Crystal  System  Functional  Remark  new Ge-Ge bond distance in the product [Å]
H-terminated Si0.5Ge0.5(100)-(2×1) (one H per dimer atom)  reaction Ge-H* + GeCl4 → Ge-GeCl3* + HCl, supercell area of 1.22 nm²  r²SCAN+rVV10  one random arrangement of the alloy  2.43